Calculated properties

Ba$_2$NiO$_3$ (space group Cmcm, no. 63) / r²SCAN+U / ΔH$_f$: -2.26 eV per atom
Tl$_4$Cu$_2$Fe$_4$O$_9$ (space group Cm, no. 8) / r2SCAN / total magnetic moment per atom: 0.00 μB per atom
CeIr$_2$B$_2$ (space group Fddd, no. 70) / PBEsol / energy to promote an f electron to empty band states (Hubbard-I limit): 1.6 eV
CsMnAu$_4$Zn$_3$ (space group Cm, no. 8) / r2SCAN / shear modulus: 14 GPa / tensile modulus: 38 GPa
NaAuSe (space group Fddd, no. 70) / r²SCAN+rVV10 / compression modulus: 34 GPa
Ra2AcBiO6 (space group C2/m) / r²SCANh / ΔH$_f$: -2.49 eV per atom
LaIrZn (space group P-62m) / r2SCAN / compression modulus: 98 GPa
AgAlCl5 (space group C2/m) / r²SCAN+rVV10 / volumetric mass density: 2.78 g cm⁻³ / energy above the lowest-energy combination of other phases: 49 meV atom⁻¹ / cohesive energy E$_c$: 3.18 eV per atom